DFT results

monoclinic hafnium oxide [P2₁/c], S_O–La_Hf center, charge 0, spin 1/2, on the O site with 3 Hf at a mean 2.08 Å, about C1 symmetry, nucleus: S with 2 O at 2.32 to 2.55 Å, 3 Hf at 2.45 to 2.74 Å and 1 La at 2.94 Å, part of the defect and with the most spin
functional: r2SCAN on HSE06 geometries
remark: this charge is never the stable one; the isotropic part lacks core polarization
isotropic ³³S hyperfine coupling a: 55.8 MHz
axial ³³S hyperfine coupling b (A∥ = a + 2b): 55.9 MHz

In-Ga-Zn oxide (amorphous, 1:3:2 metal atomic ratio), O atom (of a hydroxyl; neighbours Ga at 1.98 Å (which has 3 O), Ga at 2.14 Å (5 O), In at 2.26 Å (5 O); H at 0.973 Å; 0.97 Å from the defect) at interstitial H (charge -1; as a hydroxyl; nearest metals Ga at 2.4 Å, Ga at 2.7 Å, Ga at 2.7 Å, Zn at 2.7 Å and Zn at 2.7 Å)
functional: HSE06 on r2SCAN geometries
remark: such values missed their lab check; a learned potential made the glass; metals trap two of the electrons, and in HSE06 such forms are almost never as stable as charge +1; includes a lasting rearrangement of the glass
quadrupole coupling C_Q of ¹⁷O: -5.65 MHz
field-gradient asymmetry η: 0.44

an interstitial O at the 180° domain wall on (100) in polar orthorhombic (Pca21) Hf0.5Zr0.5O2, with the tetragonal pattern reversed and the polar layers in register, cations ordered in planes that alternate along c, charge -2, defect at (0, 0, 0.5) of the non-polar parent's cell, one defect per 51 Å² of wall, wall moving with oxygen crossing the cation plane
functional: HSE06 on r2SCAN+rVV10 geometries
remark: not checked against measurements
barrier for the same area of wall without the defect: 0.106 eV

interstitially incorporated La in amorphous La₂Si₂O₇, charge +1, mean over cells' lowest sites
functional: r2SCAN meta-GGA
remark: this method missed its lab check; a learned potential made the glass
distance from La to its nearest atom: 2.29 Å

MFM capacitor at V = 0 (film: Pca21 Hf₀.₅Zr₀.₅O₂ (001), both electrodes: Mo (110)), 8 cation planes thick, ordered alloy, bcc Mo strained to fit the film, abrupt single-domain model, polarization counted from cubic fluorite, with La in place of all the outermost cations and 1/2 O removed for each outermost cation at its top interface, polarized toward the top interface
functional: LDA on r2SCAN+rVV10 geometries
remark: not checked against measurements
out-of-plane electric field in the film (negative if it opposes the polarization): -0.2 MV/cm

4H-silicon carbide, Al_Si center, 4H polytype, charge -1, C3v symmetry
functional: r2SCAN meta-GGA
mean distance from Al to 4 C neighbours (for the defect's Al): 1.974 Å
net spin moment: 0 μB

wurtzite gallium nitride [P6₃mc], In_Ga–Be_Ga center, charge 0, spin 1/2, about C1 symmetry, nucleus: Ga with 4 N at 1.93 to 1.96 Å, 1.94 Å from the atom with the most spin
functional: HSE06 hybrid DFT
quadrupole coupling eQVzz/h of ⁶⁹Ga: 14.5 MHz
field-gradient asymmetry η: 0.20
net spin on the atom (in its Voronoi cell): -0.005 electrons
net s spin on the atom (in its PAW sphere): -0.005 electrons
net p spin on the atom (in its PAW sphere): -0.010 electrons
net d spin on the atom (in its PAW sphere): 0.009 electrons

amorphous Ga-Zn mixed oxide with a molar Ga-to-Zn ratio of 1:1, O atom (bonded to 1 Ga and 3 Zn; 3.27 Å from the defect) at an O vacancy (charge +2; the missing O was bonded to 2 Ga and 1 Zn; nearest metals Zn at 2.0 Å, Ga at 2.2 Å, Ga at 2.9 Å, Zn at 3.3 Å and Ga at 3.5 Å)
functional: HSE06 on r2SCAN geometries
remark: such values missed their lab check; a learned potential made the glass
quadrupole coupling C_Q of ¹⁷O: -3.07 MHz

otherwise clean Si0.5Ge0.5(001)-2×1, strained to the lattice of Si (−2.0%), reaction GaCH3* → Ga* + CH3* (decomposition of an adsorbed fragment; the group's CH3 moves to a surface Ge atom that is bonded to its site) bridging neighbouring atoms of two dimers in one row (Si and Si), 2.36 nm² cell
functional: HSE06-D3(BJ)//r2SCAN+rVV10
remark: r2SCAN+rVV10 missed its lab check on barriers; one random arrangement of the alloy; the reference surface relaxed to a lower form
activation barrier: 1.17 eV
reverse barrier: 1.68 eV

amorphous Ga-Zn oxide (Ga:Zn = 5:1), O atom (neighbours Ga at 1.82 Å (which has 4 O), Ga at 1.86 Å (3 O), Zn at 1.95 Å (3 O); 2.93 Å from the defect) at an O vacancy (charge 0; the missing O was bonded to 3 Ga; nearest metals Ga at 1.4 Å, Ga at 1.6 Å, Ga at 2.6 Å, Ga at 3.3 Å and Ga at 3.3 Å)
functional: HSE06 ΔSCF on r2SCAN geometries
remark: not checked against measurements; a learned potential made the glass; includes a lasting rearrangement of the glass
core-level O 1s binding-energy shift (relative to its element's mean in the defect-free film): -0.20 eV

mono-H-terminated Si(100)-(2×1) (one H bonded to each dimer atom), etch step (*Si)SiCl3 + Cl(g) → *Si• + SiCl4(g) (Cl• breaking the last Si-Si back bond; once the site has reacted with 2 HCl), 1.18 nm² cell
functional: transition-state theory on r2SCAN+rVV10
remark: this method missed its lab check on barriers; a barrierless path may exist; semilocal DFT tends to lower or remove radicals' barriers; the path was followed in a higher electronic state
log10 of the rate constant of crossing the barrier in s⁻¹ (from the adsorbed state, 25 °C): 7.8
log10 of the rate constant of crossing the barrier in s⁻¹ (from the adsorbed state, 250 °C): 9.7
log10 of the rate constant of crossing the barrier in s⁻¹ (from the adsorbed state, 600 °C): 10.7

TaN [P-6m2], Rh migration by the vacancy mechanism, on N's site, paired with a vacancy of N
functional: optB86b-vdW on r2SCAN geometries
remark: not checked against measurements
solute-vacancy binding energy (positive if they attract): 1.02 eV

α-cristobalite SiO2(101) with 4.9 single silanols per nm², band of the Si-O stretch of OH bonded to Hf and Si (one mode per cell) at the reacting site after the step O-HfI3* + H → O-HfI2* + HI (earlier: HfI4 binds at O-H and loses I as HI), 1.6 nm² cell
functional: r2SCAN+rVV10
remark: not checked against measurements; the product may have lower forms; less sure, as it couples to atoms that were held
infrared intensity (per cell, field normal to the surface): 45 km/mol

hafnon (hafnium silicate), P_Si–P_Si center, charge 0
functional: r2SCAN meta-GGA
Bader charge of O (one atom 3.2 Å from the defect's centre): -1.46 e
Bader charge of Si (one atom 3.5 Å from the defect's centre): 3.14 e
Bader charge of Hf (one atom 3.6 Å from the defect's centre): 2.71 e
Bader charge of O (one atom 3.7 Å from the defect's centre): -1.44 e
Bader charge of Hf (one atom 3.9 Å from the defect's centre): 2.69 e
Bader charge of O (mean over 2 atoms 4.0 Å from the defect's centre): -1.48 e

amorphous In-Zn mixed oxide with a molar In-to-Zn ratio of 2:1, O atom (bonded to 3 In and 2 Zn at 2.11 to 2.39 Å), defect-free, quenched sample 4
functional: HSE06 on r2SCAN geometries
remark: such values missed their lab check; a learned potential made the glass
quadrupole coupling C_Q of ¹⁷O: 1.89 MHz

monoclinic HfO₂(010) sandwiched between Mo(110) electrodes with 5.6 additional O atoms/nm², added O atom (bonded to 3 Hf at 2.07 to 2.11 Å; 3.8 Å into the monoclinic HfO2(010) from the electrode's outer plane) at interstitial O (3.8 Å into the monoclinic HfO2(010) from the electrode's outer plane) in a stack
functional: PBEsol ΔSCF on r2SCAN geometries
remark: atoms' shifts narrowly missed their lab check; one small model of the interface; includes a wider rearrangement of the stack; atoms move off their sites; the oxide's binding energies are probably too high
core-level O 1s binding energy (from the Fermi level, calibrated to one measured line): 530.91 eV

Ru2Si [Pnma], free-standing 0.58 nm diameter [001] nanowire, 15 atoms per repeat, as Ru10Si5, 300 K, current along the wire
functional: PBEsol on rescaled r2SCAN geometries
remark: not checked against measurements; partly reconstructed from the ideal cut; functionals differ widely on its moments
ballistic conductance (Fermi level shifted by -0.2 eV): 1.04 G₀
ballistic conductance (Fermi level shifted by -0.1 eV): 1.18 G₀
ballistic conductance (Fermi level shifted by +0.1 eV): 1.38 G₀
ballistic conductance (Fermi level shifted by +0.2 eV): 1.15 G₀

polar-oriented GaN with SiO₂ overlayers, Si atom (bonded to 3 O at 1.62 to 1.64 Å and 1 Si at 2.39 Å; 1.7 Å from the defect's centre; 4.3 Å into the amorphous SiO2 from the interface at the N face (000-1) of GaN) at an O vacancy (charge 0; 2.7 Å into the amorphous SiO2 from the interface at the N face (000-1) of GaN) in a stack
functional: HSE06 ΔSCF
remark: atoms' shifts narrowly missed their lab check; one small model of the interface; the frozen core made Si's shifts 12% too large in test molecules
core-level Si 2p binding-energy shift (relative to the mean line inside the amorphous SiO2 without the defect): -0.72 eV

the reaction WOCl4* + Si* → WOCl3* + SiCl* on Si-terminated tetragonal WSi2(112) precovered with 12.1 O per nm², 1.24 nm² cell
functional: rev-vdW-DF2
remark: the barrier may be far too high, as the path may not begin at the reactant's lowest pose; the surface itself rearranges; the layer rearranges into a higher form than its reference, and a lower one may exist; may include a further rebuilding of the surface; a lower path may have been missed
W-Cl distance in the transition state (breaking bond): 3.21 Å
Cl-Si distance in the transition state (forming bond): 2.15 Å
magnitude of the transition state's imaginary frequency (rigid slab): 70 cm-1
net Bader charge on the adsorbate in the transition state: -0.86 e
zero-point correction to the forward barrier: -0.01 eV

isolated Mo adatom at the A step of stepped Au(111) (square microfacet)
functional: r2SCAN+rVV10
remark: the adatom is metastable, as it's lower once it enters or rearranges the surface
distance to the nearest Au atom (at the step's foot): 2.73 Å
Bader charge (at the step's foot): 0.85 e
magnitude of its Hirshfeld spin moment (at the step's foot): 3.65 μB

LaF3(0001), reaction La* + 3 F* + 2 CF3COOH(g) → La vacancy + LaF(CF3COO)2(g) + 2 HF(g) at a top La atom (originally bonded to 9 F), 1.33 nm² cell
functional: HSE06-D3(BJ)//r2SCAN+rVV10
remark: r2SCAN+rVV10 missed its lab check on which materials etch
overall reaction energy per atom removed: 5.43 eV

rutile germanium dioxide, As_Ge–As_Ge center, charge +1, spin 1/2, about C2v symmetry, nucleus: O with 2 Ge at 1.87 to 1.88 Å and 1 As at 1.94 Å, 1.94 Å from the atom with the most spin, mean of 2 alike
functional: HSE06 hybrid DFT
remark: this charge is never the stable one
net p spin on the atom (in its PAW sphere): 0.056 electrons

N2H4 adsorbed on Ir(111) precovered with 1.2 (EtCp) per nm², 1.61 nm² cell
functional: rev-vdW-DF2
remark: this method missed its lab check on clean surfaces; the clean surface's cell may differ in width
change in adsorption energy from the clean surface (positive if weaker): 0.33 eV

amorphous Ga-Zn mixed oxide with a molar Ga-to-Zn ratio of 2:1, Zn atom (with a share of the trapped electrons; neighbours O at 1.99, 2.00 and 2.06 Å; nearest metal Ga at 2.56 Å; 4.32 Å from the defect) at interstitial H (charge -1; as a hydroxyl; nearest metals Ga at 2.4 Å, Ga at 2.4 Å, Ga at 2.7 Å, Zn at 2.8 Å and Ga at 3.1 Å)
functional: r2SCAN ΔSCF
remark: not checked against measurements; a learned potential made the glass; metals trap two of the electrons; includes a lasting rearrangement of the glass; without the cell's charged background, about 0.2 eV higher per unit of positive charge
core-level Zn 2p binding-energy shift (relative to its element's mean in the defect-free film): -0.34 eV